With r2SCAN+U+rVV10, we obtain for NiSbO(PO4) (P21/c) a largest local moment of 1.71 μ_B, a net magnetization of 0.00 T and a FM stabilisation energy against the most favourable competing order of -3 meV per magnetic atom. Calculations on Ba₂GaO₃ (C2/m) with r²SCAN yield a mean atomic volume of 20.0 Å3/atom. With r2SCAN+rVV10, we obtain for AgAu2BiO (P4/nmm) a mean atomic volume of 17.2 Å3/atom. Calculations on Si₃B₁₀C (Cm) with r²SCAN yield a calculated E_g of 1.65 eV. Calculations on ZnGa2S4 (R3m) with r²SCAN yield a shear modulus of elasticity of 23 GPa and an elastic modulus (E) of 60 GPa. Calculations on Ba₃B₂ (I4/mmm) with r²SCAN (remark: the magnetic order is undecided) yield a largest local moment of 0.19 μ_B, a net magnetization of 0.03 T and a modulus of the electron spin polarization P(E_F) of 2 %. With r²SCAN, we obtain for TiMo₂Be₉ (R3̄m) a mean atomic volume of 9.8 Å3/atom. Calculations on NaCa₆NiGe₂O₁₂ (R32) with r²SCAN yield a ρ of 4.23 g/cc and a crystal binding energy relative to isolated atoms of 5.26 eV per atom. With r2SCAN+U, we obtain for MnGeSiO6 (Pmn21) a shear modulus of elasticity of 164 GPa and an elastic modulus (E) of 410 GPa. With r2SCAN+rVV10, we obtain for (O2)Al2F7 (P-1) (remark: the magnetic order is undecided) a magnetic moment of 0.00 μB/atom. With r2SCAN+rVV10, we obtain for Ta4SnAs5 (Cm) a formation energy of -0.53 eV per atom. Calculations on Ti₃SiO₆ (Pca2₁) with r2SCAN+U yield a magnetic moment of 0.00 μB/atom.